Computed values

formula; symmetry; theory; result
Y3Mg3Pt2Ag; P-62m; r²SCAN; "shear modulus 24.7 GPa; Young's modulus 67.3 GPa; Poisson ratio 0.36; density 7.08 g/cm³; hydrostatic bulk modulus 80.9 GPa; universal anisotropy index 0.30"
La3O2F5; Pnma; r2SCAN shifted to the HSE06 gap; "refractive index at long wavelengths 1.72; electronic permittivity 2.96; refractive index at 589 nm 1.74; birefringence at long wavelengths 0.021; birefringence at 589 nm 0.023; Abbe number 61"